First-principles data

Within r2SCAN+rVV10, a film of tetragonal NbRu (101) on tetragonal NbGa$_3$ (112), coincidence cell 2 is found to have a work of separation of 3.73 J/m², a shortest distance across of 2.61 Å and a contact potential of 0.0764 eV.
Within r2SCAN+rVV10, a film of tetragonal WSi$_2$ (001) on TiSi$_2$ (010) [Cmcm] is found to have a work of separation of 3.44 J/m², a shortest distance across of 2.36 Å and a contact potential of 0.838 eV.